Computed values

## breaking of the germanium-germanium bond in GeH(GeH$_3$)(OH)-GeH$_3$ (a molecular model of germanium) by the OH⁻ ion in water, 3 extra explicit H2O, [etchant] = 1 M, associative pathway
B3LYP-D4/C-PCM results
remark: this method missed its lab check; ωB97M-V's barriers for Ge and SiGe are far above those from measured etch rates
Gibbs energy rise at 25 °C (between the two points that set ωB97M-V's barrier): 84.9 kJ/mol

## Co$_2$YSi$_2$ in I4/mmm, no grain boundaries, completely diffuse surface scattering, orientation average
RPBE + a Boltzmann size-effect model results
remark: not checked against measurements; its bulk resistivity comes from a calculation that missed its lab check
thin-film resistivity at 295 K (5 nm thick): 30.8 μΩ cm
thin-film resistivity at 295 K (10 nm thick): 23.6 μΩ cm
thin-film resistivity at 295 K (20 nm thick): 19.7 μΩ cm
thin-film resistivity at 295 K (50 nm thick): 17.4 μΩ cm